First-principles data

rev-vdW-DF2 predicts that splitting of chemisorbed SiClI2 into adsorbed SiI2 and a chlorine adatom on Si-terminated C54-type TiSi2(111) has a d(Cl–Si) at the transition state for the bond being cleaved of 2.74 Å, a magnitude of the imaginary frequency at the transition state in the rigid-slab approximation of 72 1/cm, a Q_ads^TS (Bader, net) of -0.78 e and a ΔZPE‡ (forward) of -0.01 eV.